Computed values

| Formula | Symmetry | System | Functional | Remark | Ge 2p binding energy shift relative to defect-free bulk in the initial-state approximation (single atom 2.0 Å from the defect centre) [eV] | Mean initial-state Ge 2p binding energy shift of 2 atoms at 2.9 Å from the defect centre, relative to the pristine crystal [eV] | Ge 2p binding energy shift relative to defect-free bulk in the initial-state approximation (single atom 3.3 Å from the defect centre) [eV] | Mean initial-state Ge 2p binding energy shift of 2 atoms at 3.7 Å from the defect centre, relative to the pristine crystal [eV] | Ge 2p binding energy shift relative to defect-free bulk in the initial-state approximation (single atom 4.4 Å from the defect centre) [eV] |
|---|---|---|---|---|---|---|---|---|---|
| zinc-blende SiGe | F-43m | interstitial F next to interstitial O, an ordered alloy, charge -1 | r2SCAN meta-GGA | such values missed their lab check; one k-point can split like atoms by about 0.3 eV | -0.40 | -0.66 | -0.80 | -0.23 | -0.23 |